* ZrCd3 (Pm-3m, cubic): r2SCAN absorption of a small sphere in water (400 to 700 nm) 17 μm²/μm³, absorption of a small sphere in water (700 to 1350 nm) 8.5 μm²/μm³
* Zr3Pd2 (P4/mbm, tetragonal): r2SCAN absorption of a small sphere in water (400 to 700 nm) 19 μm²/μm³, absorption of a small sphere in water (700 to 1350 nm) 4.1 μm²/μm³
* BaAu2As2 (P21/m): r2SCAN absorption of a small sphere in water (400 to 700 nm) 18 μm²/μm³, absorption of a small sphere in water (700 to 1350 nm) 8.9 μm²/μm³
* ZnGaSnSb3 (Imm2, orthorhombic): r²SCAN+rVV10 absorption of a small sphere in water (400 to 700 nm) 7.3 μm²/μm³, absorption of a small sphere in water (700 to 1350 nm) 2.5 μm²/μm³
* Mg3AuZn (Imma): r2SCAN absorption of a small sphere in water (400 to 700 nm) 13 μm²/μm³, absorption of a small sphere in water (700 to 1350 nm) 3.4 μm²/μm³
* Ca2Rh2Zn15 (R-3m, rhombohedral): r2SCAN absorption of a small sphere in water (400 to 700 nm) 16 μm²/μm³, absorption of a small sphere in water (700 to 1350 nm) 3.0 μm²/μm³
* Pd3Zn5 (Cmmm): r2SCAN absorption of a small sphere in water (400 to 700 nm) 25 μm²/μm³, absorption of a small sphere in water (700 to 1350 nm) 3.8 μm²/μm³
* YReB4 (Pbam, orthorhombic): r2SCAN absorption of a small sphere in water (400 to 700 nm) 12 μm²/μm³, absorption of a small sphere in water (700 to 1350 nm) 5.0 μm²/μm³
* ScHf5Rh6 (Cmmm, orthorhombic): r2SCAN absorption of a small sphere in water (400 to 700 nm) 20 μm²/μm³, absorption of a small sphere in water (700 to 1350 nm) 7.6 μm²/μm³
* VRuIr6 (P4/mmm, tetragonal): r2SCAN absorption of a small sphere in water (400 to 700 nm) 6.7 μm²/μm³, absorption of a small sphere in water (700 to 1350 nm) 2.5 μm²/μm³
* Au2Zn3Al (Cmcm): r2SCAN absorption of a small sphere in water (400 to 700 nm) 14 μm²/μm³, absorption of a small sphere in water (700 to 1350 nm) 5.1 μm²/μm³
* BaSr2In (Immm): r2SCAN absorption of a small sphere in water (400 to 700 nm) 41 μm²/μm³, absorption of a small sphere in water (700 to 1350 nm) 9.7 μm²/μm³
* Na2ZnSn3 (Cm, monoclinic): r2SCAN absorption of a small sphere in water (400 to 700 nm) 10 μm²/μm³, absorption of a small sphere in water (700 to 1350 nm) 3.9 μm²/μm³
* Zr5Bi (P-62m, hexagonal): r2SCAN absorption of a small sphere in water (400 to 700 nm) 12 μm²/μm³, absorption of a small sphere in water (700 to 1350 nm) 3.8 μm²/μm³
* Sc4Pd2Pt (R-3m, rhombohedral): r2SCAN absorption of a small sphere in water (400 to 700 nm) 26 μm²/μm³, absorption of a small sphere in water (700 to 1350 nm) 6.1 μm²/μm³
* LaY2Cu6 (P6/mmm, hexagonal): r2SCAN absorption of a small sphere in water (400 to 700 nm) 27 μm²/μm³, absorption of a small sphere in water (700 to 1350 nm) 3.1 μm²/μm³
* Y5Cu2Te (I4/mcm, tetragonal): r2SCAN absorption of a small sphere in water (400 to 700 nm) 24 μm²/μm³, absorption of a small sphere in water (700 to 1350 nm) 6.6 μm²/μm³
* Y2VZnN (P4/mmm, tetragonal): r2SCAN absorption of a small sphere in water (400 to 700 nm) 18 μm²/μm³, absorption of a small sphere in water (700 to 1350 nm) 4.4 μm²/μm³
* Ti3Rh2IrGa3 (P-62m, hexagonal): r2SCAN absorption of a small sphere in water (400 to 700 nm) 9.2 μm²/μm³, absorption of a small sphere in water (700 to 1350 nm) 3.7 μm²/μm³
* SrNiSb (P-6m2, hexagonal): r²SCAN+rVV10 absorption of a small sphere in water (400 to 700 nm) 29 μm²/μm³, absorption of a small sphere in water (700 to 1350 nm) 7.6 μm²/μm³
* Ca2PdIn8 (P4/mmm, tetragonal): r2SCAN absorption of a small sphere in water (400 to 700 nm) 12 μm²/μm³, absorption of a small sphere in water (700 to 1350 nm) 2.5 μm²/μm³
* Sc3PtC (Pm-3m, cubic): r2SCAN absorption of a small sphere in water (400 to 700 nm) 15 μm²/μm³, absorption of a small sphere in water (700 to 1350 nm) 7.7 μm²/μm³
* Y3In (Immm, orthorhombic): r2SCAN absorption of a small sphere in water (400 to 700 nm) 18 μm²/μm³, absorption of a small sphere in water (700 to 1350 nm) 7.2 μm²/μm³
* γ-Nb4N3 (I4/mmm, tetragonal): r2SCAN absorption of a small sphere in water (400 to 700 nm) 14 μm²/μm³, absorption of a small sphere in water (700 to 1350 nm) 3.8 μm²/μm³
* half-Heusler ZrCoSn: r2SCAN absorption of a small sphere in water (400 to 700 nm) 9.3 μm²/μm³, absorption of a small sphere in water (700 to 1350 nm) 4.3 μm²/μm³
* Rb2Pt2Cd (R-3m): r²SCAN+rVV10 absorption of a small sphere in water (400 to 700 nm) 36 μm²/μm³, absorption of a small sphere in water (700 to 1350 nm) 16 μm²/μm³
* TaNbAu2 (Cmm2, orthorhombic): r2SCAN absorption of a small sphere in water (400 to 700 nm) 14 μm²/μm³, absorption of a small sphere in water (700 to 1350 nm) 4.7 μm²/μm³
* Pt2Au3Zn4 (C2/m, monoclinic): r2SCAN absorption of a small sphere in water (400 to 700 nm) 24 μm²/μm³, absorption of a small sphere in water (700 to 1350 nm) 3.7 μm²/μm³
* Ta10Ga6B (P-31m, trigonal): r2SCAN absorption of a small sphere in water (400 to 700 nm) 12 μm²/μm³, absorption of a small sphere in water (700 to 1350 nm) 4.8 μm²/μm³
* LaPd6In (P4/mmm, tetragonal): r2SCAN absorption of a small sphere in water (400 to 700 nm) 14 μm²/μm³, absorption of a small sphere in water (700 to 1350 nm) 4.0 μm²/μm³
* Mg3Ag4Zn (I4/mmm, tetragonal): r2SCAN absorption of a small sphere in water (400 to 700 nm) 15 μm²/μm³, absorption of a small sphere in water (700 to 1350 nm) 2.1 μm²/μm³
* MgAgZn (Imma): r2SCAN absorption of a small sphere in water (400 to 700 nm) 13 μm²/μm³, absorption of a small sphere in water (700 to 1350 nm) 2.6 μm²/μm³